Simulation summary

When a 3-atom Nb cluster on TiN(111) terminated by a complete NH layer at the positions of the next N layer (lowest heaped or upright form) is calculated with r2SCAN+rVV10 (remark: an idealized termination), the minimum Nb-Nb interatomic distance in the cluster is 2.61 angstrom, the d_min to surface N is 2.06 angstrom, the net Bader charge of the cluster is 1.85 e, the total Hirshfeld spin moment of the cluster is 2.5 μB and the metal–support adhesion energy of the whole cluster, with the free cluster held in its adsorbed shape (positive if bound) is 6.94 eV. When Nb3 cluster adsorbed on clean InP(110) (lowest form found, including any reaction with the surface) is calculated with r2SCAN+rVV10 (remark: an atom lies within the surface; it reacts with the surface, and a lower structure may well be missing), the minimum Nb-Nb interatomic distance in the cluster is 2.79 angstrom, the d_min to surface P is 2.37 angstrom, the net Bader charge of the cluster is 3.29 e, the total Hirshfeld spin moment of the cluster is 0.5 μB and the metal–support adhesion energy of the whole cluster, with the free cluster held in its adsorbed shape (positive if bound) is 14.39 eV.